| Crystal | Symmetry | Method | Energy of formation [eV per atom] |
|---|---|---|---|
| FeTe | P63/mmc, No. 194 | rSCAN | 0.09 |
| Ta5Cr4 | I4/mmm, No. 139 | SevenNet-0 (machine-learned potential) | 0.02 |